Simulation summary

Crystal, System, Theory, Remark, Ru 3d5/2 relative binding energy (substrate line set to zero) [eV]
bare RuAl(110), "surface Ru atom (bonded to 6 Al and 4 Ru, and to N of the adsorbate; 0.2 Å above the adsorbate-free surface's top heavy atom) beside intact adsorbed SiMe3(NMe2), coverage 1.00 per nm²", RPBE ΔSCF on r2SCAN+rVV10 geometries, "its lab check passed, but had no case like this", 0.13